First-principles data

## MgIn2Se4 (magnesium indium selenide) (Fd-3m, No. 227)
r²SCAN's harmonic phonons, and in part a learned potential's expansion of a structure that it relaxed and DFT didn't results
band-gap ZPR with r2SCAN phonons: -108 meV
zero-point plus thermal band-gap renormalisation at 300 K (r²SCAN phonons): -235 meV
rate of band-gap change with temperature around 300 K, using r2SCAN lattice dynamics: -0.608 meV/K

## zinc indium gallium selenide ZnInGaSe4 (I-4, No. 82)
r²SCAN's harmonic phonons, and in part a learned potential's expansion of a structure that it relaxed and DFT didn't results
band-gap ZPR with r2SCAN phonons: -77 meV
zero-point plus thermal band-gap renormalisation at 300 K (r²SCAN phonons): -204 meV
rate of band-gap change with temperature around 300 K, using r2SCAN lattice dynamics: -0.565 meV/K

## RbMgH3 (rubidium magnesium hydride) (Pm-3m, No. 221)
r²SCAN's harmonic phonons, and in part a learned potential's expansion of a structure that it relaxed and DFT didn't results
band-gap ZPR with r2SCAN phonons: -582 meV
zero-point plus thermal band-gap renormalisation at 300 K (r²SCAN phonons): -647 meV
rate of band-gap change with temperature around 300 K, using r2SCAN lattice dynamics: -0.388 meV/K